First-principles data

We ran HISS on a Si dangling bond (backed by three N) near the interface of Si3N4 on GaN(1-100) (4.5 Å into the amorphous Si3N4 from interface 1) (remark: one site in one model; shallow levels aren't counted) and found that its stable charge state at the VBM of GaN is 1 e and its stable charge q at the GaN conduction-band edge Fermi level position is -1 e.